PrCuPb (P63/mmc) / r²SCAN / reflectivity for light of wavelength 450 nm: 38 % / reflectivity for light of wavelength 550 nm: 44 % / reflectivity for light of wavelength 633 nm: 47 % / reflectivity for light of wavelength 650 nm: 49 %
KCoRuCl6 (C2) / r2SCAN+U+rVV10 shifted to the HSE06 gap / refractive index extrapolated to infinite wavelength: 1.86 / ion-clamped dielectric constant: 3.45 / optical constant n at 589 nm: 1.96 / static electronic birefringence: 0.090 / birefringence at a wavelength of 589 nm: 0.154 / photon energy hν at the 1 per micron onset of direct absorption: 2.22 eV
Cr(BF4)Cl (C2/m) / r2SCAN+U+rVV10 / mh* (∥ b): 5.2 m₀
NaPb2MnBr8 (P2/m) / r2SCAN+U+rVV10 / magnetic moment: 0.3 μ_B/atom
SrCa2N2 (P-3m1) / r²SCAN / incompressibility: 70 GPa
Sc2NiIrIn4 (Amm2) / r²SCAN / reflectivity for light of wavelength 450 nm: 51 % / reflectivity for light of wavelength 550 nm: 51 % / reflectivity for light of wavelength 633 nm: 53 % / reflectivity for light of wavelength 650 nm: 54 %
Y4Cu2AuZn (R-3m) / r²SCAN / occupation n_4d per Y atom: 2.3 / Y 4d-band center vs. EF (occupied states): -2.05 eV / occupation n_3d per Cu atom: 9.7 / Cu 3d-band center vs. EF (occupied states): -3.06 eV / occupation n_5d per Au atom: 9.5 / Au 5d-band center vs. EF (occupied states): -5.32 eV
Ir2AuBe3 (P4/mmm) / r²SCAN / ρλ figure of merit along the worst transport axis: 20.6 ×10⁻¹⁶ Ω m²